Calculated properties

Compound; Space group; Functional; Result
Y2TaIr2PtSb3; I-4m2; Meep, on r2SCAN with the gap of HSE06; "wire-grid polarizer extinction ratio at 365 nm 45.6 dB; optical transmission through the wire-grid polarizer (WGP) at 365 nm 61 %"
trigonal La4Nb4W5O27; P-3c1; DFT (r2SCAN); "mass density 6.99 g/cm3; formation energy ΔE_cp relative to the most competing phases 78 meV per atom; cohesive energy 6.79 eV atom⁻¹; density of states at the Fermi level 0.26 per eV per atom"
BiGaO3; Pc; DFT (r2SCAN); compression modulus 88 GPa
orthorhombic RbZnBrCl2; Pnma; r2SCAN+rVV10; compression modulus 18 GPa
weberite-type La3TaO7; Cmcm; DFT (r2SCAN); compression modulus 131 GPa
orthorhombic Fe2Co3Al; Cmmm; DFT (r2SCAN); calculated energy gap 0.0 eV
hexagonal Rh3PbGe2; P6/mmm; DFT (r2SCAN); mean atomic volume 18 Å^3/atom
tetragonal Be4Pd2Se5S; P-4m2; DFT (r2SCAN); formation energy from the elements -0.8 eV atom⁻¹